Compound	Space group	Case	Theory	Remark	Result
gas-phase dissociation InCl2(iPr-amd) → InCl2 + iPr-amd	-	iPr-amd: N,N'-diisopropylacetamidinato	ωB97M-V//ωB97X-D3(BJ)	not checked against measurements	bond dissociation energy at 0 K 3.69 eV
V_Si near the nitrided SiO2/4H-SiC interface on the polar faces	-	0.6 Å into the 4H-SiC from interface 1, the Si face, (0001), of 4H-SiC against nitrided SiO2, at a site bonded to 3 C + 1 N	r2SCAN	one site in one model; one charge is only metastable; the same calculation in HSE06 missed its lab check	transition level above valence band of 4H-SiC (-2/-3) 2.61 eV; transition level above valence band of 4H-SiC (-3/-4) 2.93 eV
NbBr5 adsorbed on Si-terminated NbSi2(10-12) precovered with 7.8 Cl per nm²	-	1.53 nm² cell	rev-vdW-DF2	the surface itself rearranges; an adsorbed state may be short-lived; the layer has a lower arrangement that the search missed	longest Nb-Br bond length within the adsorbate 2.49 Å
3C-SiC	F-43m	Fe on Si's site, 3C polytype, charge -1, spin 5/2, about Td symmetry, nucleus: Si with 4 C at 1.85 to 1.89 Å, 3.08 Å from the atom with the most spin, mean of 12 alike	r2SCAN on HSE06 geometries	-	net spin on the atom (in its Voronoi cell) 0.023 electrons
amorphous In-Ga-Zn oxide (In:Ga:Zn = 10:1:1)	-	O atom (bonded to 2 In, 1 Ga and 1 Zn; 3.29 Å from the defect) at interstitial H (charge -1; as a hydroxyl; nearest metals In at 2.5 Å, In at 2.7 Å, In at 2.8 Å, Ga at 2.8 Å and Ga at 2.9 Å)	r2SCAN	not checked against measurements; a learned potential made the glass; it may ionize in a larger cell; metals trap two of the electrons, and in HSE06 such forms are almost never as stable as charge +1; without the cell's charged background, about 0.2 eV higher per unit of positive charge; with the core hole its sign may differ	initial-state O 1s binding-energy shift (relative to its element's mean in the defect-free film) -0.32 eV; initial-state O 1s binding-energy shift (relative to the same atom without the defect) -0.05 eV
clean InN(0001) with a 2×2 In-adatom reconstruction	-	reaction Al(CH3)3(g) → Al(CH3)2* + CH3* (dissociative adsorption; Al(CH3)2 goes to the In rest atom and CH3 to the In adatom) at an adatom and the nearest rest atom (bare In and bare In), 1.30 nm² cell	r2SCAN+rVV10	-	Al-In distance in the product between the atoms that were meant to bond 2.84 Å; length of the new C-In bond in the product 2.17 Å
clean GaAs (110)	-	reaction Ga(CH3)3(g) → Ga(CH3)2* + CH3* (dissociative adsorption; Ga(CH3)2 goes to the P atom and CH3 to the Ga atom) at two bonded surface atoms (bare Ga and bare P), 1.35 nm² cell	ωB97M-V//r2SCAN+rVV10	not checked against measurements	adsorption energy before reaction (negative if bound) -1.06 eV; reaction energy (from the separated reactants to the product) -1.64 eV
TaC (tantalum(IV) carbide)	Fm-3m	tantalum-site chromium	optB86b-vdW on r2SCAN geometries	not checked against measurements	solution energy (against bulk Cr and bulk Ta) 1.76 eV